1. MoSe2 (molybdenum diselenide), 2D form, 2L, parallel orientation, Se eclipsing Se: LDA CBM depth below vacuum 4.13 eV
2. Y2Te2Se, 2D form, 2L, parallel orientation, Te eclipsing Te: HSE06 CBM depth below vacuum 4.97 eV
3. Sb2SSeTe, sheet, two layers, parallel, Te over S: PBEsol+D3(BJ) (remark: doubtful) CBM depth below vacuum 5.56 eV
4. Bi2Se2Te, sheet, two layers, parallel, Se over Se: PBE+rVV10L CBM depth below vacuum 4.78 eV
5. PtS2 (platinum(IV) sulfide), 2D form, bilayer, 180° twist, S above subsurface S: r2SCAN+D3(BJ)+SOC (remark: doubtful) CBM depth below vacuum 4.67 eV
6. TlGaSeTe, sheet: r2SCAN+D3(BJ) (remark: doubtful) CBM depth below vacuum 4.72 eV
7. CoO2 (cobalt dioxide), 2D form: LDA+U CBM depth below vacuum 7.68 eV
8. InSbTe3, 2D form, parallel-stacked bilayer with Te directly above non-interfacial Te: PBE+D3 (remark: doubtful) CBM depth below vacuum 4.23 eV
9. SnSe2 (tin(IV) selenide), 2D form, 2L, θ = 180°, Se atop Se: HSE06@PBE CBM depth below vacuum 5.17 eV
10. BiSbS3, sheet: HSEsol (remark: doubtful) CBM depth below vacuum 5.25 eV
11. InSe (indium monoselenide), 2D form, bilayer, parallel stacking, Se over In: rev-vdW-DF2 CBM depth below vacuum 4.99 eV
12. SnS2 (tin(IV) sulfide), 2D form, bilayer, 180° twist, S above subsurface S: r2SCAN CBM depth below vacuum 5.25 eV
13. CdCl2 (cadmium(II) chloride), 2D form, 2L, θ = 180°, Cl atop Cl: PBE+D3(BJ) CBM depth below vacuum 4.17 eV
14. BiSbSe2Te, sheet, two layers, turned 180°, Se over Se: PBEsol+D3(BJ) CBM depth below vacuum 4.59 eV
15. BiSbSTe2, 2D form: r2SCAN+rVV10 (remark: doubtful) CBM depth below vacuum 4.22 eV
16. MoS2 (molybdenum disulphide), 2D form, 2L, parallel orientation, S eclipsing S: LDA CBM depth below vacuum 4.39 eV
17. Tl2O, sheet, two layers, parallel, Tl over O: SCAN CBM depth below vacuum 4.01 eV
18. PtO2 (platinum(IV) oxide), 2D form: LDA CBM depth below vacuum 5.37 eV
19. CdI2 (cadmium(II) iodide), 2D form, bilayer, parallel stacking, I over Cd: LDA CBM depth below vacuum 4.16 eV
20. BiSbSeTe2, 2D form, bilayer, parallel stacking, Te over Sb: PBE+D3(BJ) (remark: doubtful) CBM depth below vacuum 4.37 eV
21. ordered GaTe0.5Se0.5, 2D form, bilayer, parallel stacking, Te over Se: LDA (remark: doubtful) CBM depth below vacuum 4.64 eV
22. GeSe2 (germanium diselenide), 2D form, 2L, θ = 180°, Se atop Se: r2SCAN+D3(BJ) CBM depth below vacuum 5.80 eV
23. WS2, sheet, two layers, parallel, S over W: RPBE (remark: doubtful) CBM depth below vacuum 3.77 eV
24. GaS (gallium(II) sulfide), 2D form: HSE06@PBE CBM depth below vacuum 3.51 eV